DFT results

Ca5Al4Sn [P4/mmm] | MACE-MPA-0 (machine-learned potential) (remark: without LO-TO splitting) | highest optical phonon frequency at Γ: 221 1/cm
Sr₃MnN₃ [P6₃/m] | PBEsol+DMFT | largest long-lived d-shell local moment in the paramagnetic state: 1.751 μ_B | largest instantaneous d-electron local moment: 2.316 μ_B | ratio of the quasiparticle effective mass to the band mass: 3.151